When ZrHf3N4 (No. 221) is calculated with PBE, the density of states within about 0.2 eV of the Fermi level is 0.322 states/eV per atom.

When 1T-PtSe2 (-3% uniaxial strain parallel to [1-100]) is calculated with LDA, the density of states within about 0.2 eV of the Fermi level is 0.256 states/eV per atom, the energy relative to the unstrained cell is 8.127 meV/atom and the uniaxial stress, positive in tension is -4.236 GPa.

When B4N2AsP (No. 1) (uniaxial [001] strain of +2%, laterally clamped) is calculated with PBE, the density of states within about 0.2 eV of the Fermi level is 0.135 states/eV per atom, the energy relative to the unstrained cell is 5.289 meV/atom and the uniaxial stress, positive in tension is 7.943 GPa.

We ran PBEsol on Mn2RbKO3 (No. 166) (remark: not the ground state) and found that its density of states within about 0.2 eV of the Fermi level is 0.527 states/eV per atom, its spin polarisation near the Fermi level is -11.04 % and its largest spin moment on one atom is 3.609 μB.